First-principles data

Crystal  Space group  Case  Theory  Bader charge on S for defect charge state q = +6 [e]
ordered Hf$_{0.5}$Zr$_{0.5}$O$_2$  #4  substitutional S on the O site (S$_{O}$), ordered alloy, Wyckoff position 2a, neighbors: 2 Zr + 1 Hf + 1 O, mean distance 2.21 Å  r2SCAN  2.49